[PBEsol on r²SCAN geometries] Y on Ni's site in amorphous Ni55W45, mean over sites (remark: not checked against measurements; a learned potential made the glass; some hops differ from the host atom's; only 1 site gave a value; sites were chosen for an easy hop of the host's atom): binding energy to a neighbouring Ni vacancy (positive if they attract) = -0.28 eV